- Y4CuAl3 (P4/mmm): r2SCAN meta-GGA perceptual lightness L* 79, CIE 1976 a* coordinate -1, b* value -1, chroma C* 2